Computed values

With rev-vdW-DF2//r2SCAN+rVV10, we obtain for tetrakis(dimethylamido)hafnium adsorbed on a full inhibitor layer of benzotriazole (bound by benzotriazole → C6H5N3*; 2.0 per nm²) on bare W(110) (1.48 nm² cell) (remark: not checked against measurements) an adsorption energy of the intact molecule, negative when bound of -0.94 eV.
Calculations on 2,2,6,6-tetramethyl-3,5-heptanedione (enol) adsorbed on amorphous Si3N4 with 4.3 NH2 and 4.3 NH per nm² (2.33 nm² cell) with rev-vdW-DF2//r2SCAN+rVV10 (remark: not checked against measurements; one patch of a glass that a learned potential made; the slab has a lower form) yield an adsorption energy of the intact molecule, negative when bound of -0.73 eV.
Calculations on isopropanol adsorbed on methylated a-SiO₂ (SiOCH model) with 2.8 Si-CH₃ and 1.4 OH per nm² (lateral cell area: 1.45 nm²) with r2SCAN+rVV10 (remark: not checked against measurements; one patch of a glass that a learned potential made; the slab may have a lower form) yield an adsorption energy of the intact molecule, negative when bound of -0.84 eV.
Calculations on tetrakis(dimethylamido)titanium adsorbed on Ru (0001), bare (lateral cell area: 1.01 nm²) with optB88-vdW//r2SCAN+rVV10 (remark: not checked against measurements; crowded by its periodic images) yield an adsorption energy of the intact molecule, negative when bound of -2.98 eV.
Calculations on tricarbonyl(trimethylenemethane)ruthenium adsorbed on a full inhibitor layer of bis(dimethylamino)dimethylsilane (bound by SiMe2(NMe2)2 + H* → SiC4H12N* + C2H7N; 1.7 per nm²) on OH-terminated amorphous HfO₂ (6.7 OH nm⁻²) (lateral cell area: 1.19 nm²) with HSE06-D3(BJ)//r2SCAN+rVV10 (remark: not checked against measurements; one patch of a glass that a learned potential made) yield an adsorption energy of the intact molecule, negative when bound of -0.61 eV.